Calculated properties

Li6Ac2As3P (Cm, no. 8) by PET-OMat-S (machine-learned potential) => vt (polycrystal) 2.638 km s⁻¹, elastic-constant Debye temperature TD 318.5 K
Sn3Se4 (R-3m, no. 166), 2D sheet, 2 layers by HSE => calculated E_gap 0.00 eV